Computed values

[r²SCAN+rVV10] unsupported (001) nanosheet comprising 6 cationic layers of m-HfO2 (P21/c), 2 HCl adsorbed on each surface per 26 Å² cell (remark: not checked against measurements): interlayer spacing between cation layers 1 and 2 (numbered from the surface, averaged over both faces) = 2.625 angstrom, interlayer spacing between cation layers 2 and 3 (numbered from the surface, averaged over both faces) = 2.614 angstrom, interlayer spacing between cation layers 3 and 4 (numbered from the surface, averaged over both faces) = 2.612 angstrom
[r²SCAN-D4//ωB97X-D3(BJ)] gas-phase dissociation GaBr3(thf) → GaBr2(thf) + Br, thf: tetrahydrofuran (remark: not checked against measurements): bond dissociation energy (BDE) at 0 K = 3.81 eV
[r2SCAN meta-GGA] amorphous gallium zinc oxide with an atomic Ga:Zn ratio of 1:2, O atom (bonded to 1 Ga and 2 Zn at 1.80 to 1.93 Å), pristine structure from quench run 1 (remark: such values missed their lab check; a learned potential made the glass): electric quadrupole coupling constant C_Q of the O-17 nucleus = 5.16 MHz, asymmetry parameter η of the electric field gradient tensor = 0.36
[r²SCAN ΔSCF on HSE06 geometries] amorphous Al2O3 on β-Ga2O3(-201), O atom (bonded to 3 Al at 1.75 to 1.87 Å; 3.0 Å from the defect's centre; 3.4 Å into the amorphous Al2O3 from the interface) at an O vacancy (charge +2; 5.4 Å into the amorphous Al2O3 from the interface) in a stack (remark: atoms' shifts narrowly missed their lab check; one small model of the interface; the glass has partly ordered; includes a wider rearrangement of the stack; atoms move off their sites): O 1s core-level shift relative to the same atom in the defect-free structure = 1.04 eV
[transition-state theory with Eckart tunneling on r²SCAN-D4//ωB97X-D3(BJ)] the gas-phase oxidative addition RhCl(PF3)2 + H2O → RhH(OH)Cl(PF3)2 (remark: the same calculation in ωB97M-V missed its lab check on rates; may be far slower at low pressure): log10(k_∞/cm³ molecule⁻¹ s⁻¹) at 100 °C = -19.0, log10(k_∞/cm³ molecule⁻¹ s⁻¹) at 200 °C = -17.9, log10(k_∞/cm³ molecule⁻¹ s⁻¹) at 300 °C = -17.1, log10(k_∞/cm³ molecule⁻¹ s⁻¹) at 400 °C = -16.5
[r²SCAN-D4/SMD//B3LYP-D4] NH2O⁻-induced Si–O bond scission in Si(OSiH3)2(CH3)–OSiH3 (low-k OSG cluster model) in aqueous solution, associative pathway, 3 additional explicit waters, etchant concentration 1 mol/L (remark: this method missed its lab check; the change with temperature is unreliable): log10 of the per-bond transition state theory rate in s⁻¹ at 80 °C in 1 M etchant = 4.2
[r²SCAN+rVV10] free-standing θ-Al2O3(-201) slab (C2/m) with 4 cation layers, pristine surface, indexed using lattice parameters 11.8, 2.9 and 5.6 Å (remark: not checked against measurements; the film left that phase as it relaxed, and what it became depends on the search): effective CN in cation plane 1, numbered from the surface inward and averaged over both faces = 4.5, effective CN in cation plane 2, numbered from the surface inward and averaged over both faces = 4.6
[r²SCAN+rVV10] α-cristobalite SiO2(101) with 4.9 single silanols per nm², etch step (*O)3SiH + HF(g) + H2O(g) → (*O)3SiF + H2(g) + H2O(g) (HF replacing H, with H2O as the proton's relay), 1.63 nm² cell (remark: not checked against measurements): co-adsorption energy of the two reactant molecules (negative if bound) = -1.37 eV, energy of the separated products relative to the separated reactants = -1.50 eV, reaction energy from separated reactants to adsorbed products = -2.27 eV, energy change on desorption of both gaseous product molecules = 0.77 eV